First-principles data

a mean-field microkinetic model on r²SCAN+rVV10//rev-vdW-DF2 (worse than guessing on published processes) run on thermally activated ALD of ruthenium on Ru(0001) using Ru(C5H5)(CO)2(CH3)/HI/H2 cycles, doses: 10 Pa for 2 s then 100 Pa for 10 s then 100 Pa for 10 s, with 5 s purges (remark: this model missed its lab check; the model has no sink for the precursor's carbon, so any that stays limits growth; no growth of Ru, with solid C favoured; that may be false, as this functional puts deposition too far uphill) finished: net Ru growth per cycle (200 °C) = 0.00 atoms/nm², net Ru growth per cycle (300 °C) = 0.00 atoms/nm²
a mean-field microkinetic model on RPBE//rev-vdW-DF2 (worse than guessing on published processes) run on thermal ALD of RuSi on Ru/Si-terminated CsCl-type RuSi(110) from Ru(chd)(CO)3, then Si2H6, doses: 10 Pa for 2 s then 100 Pa for 10 s, with 5 s purges, chd: 1,3-cyclohexadiene (remark: this model missed its lab check; growth from the precursor alone may be false; the model has no sink for the precursor's carbon, so any that stays limits growth; no growth of RuSi; that may be false, as this functional puts deposition too far uphill) finished: net Ru growth per cycle (400 °C) = 0.00 atoms/nm², net Si growth per cycle (400 °C) = 0.00 atoms/nm²